Computed values

Q: What does MACE-MPA-0 (machine-learned potential) give for Ga4In2PSb5 [P3m1] (+2.4% biaxial strain in the (11-20) plane, other dimensions held)?
A: The lowest optical-branch frequency at the BZ center (negative for an imaginary mode) is 25.45 cm^-1.

Q: What does r²SCAN+D3(BJ)-ATM give for hexagonal LiO [P6$_3$/mmc]?
A: The lowest optical-branch frequency at the BZ center (negative for an imaginary mode) is 141.1 cm^-1, the average ε$_∞$ is 2.890, the directionally averaged long-wavelength refractive index is 1.700 and the n$_e$ − n$_o$ is 0.310.